[PBEsol] Bi3Au in P4/mmm: unit-cell edge length a = 3.153 Å, c-axis lattice parameter = 12.13 Å, mass density = 11.35 g/cc, mean nearest-neighbour (NN) spacing = 2.860 Å
[LDA] ordered Hg0.75Zn0.25Te in P-4m2, (001)-plane biaxial strain: -1.2%: unit-cell edge length a = 4.424 Å, c-axis lattice parameter = 12.93 Å, mass density = 7.726 g/cc, mean nearest-neighbour (NN) spacing = 2.721 Å, minimum distance from Zn to its nearest neighbors = 2.626 Å, largest Zn–ligand distance in the first coordination shell = 2.626 Å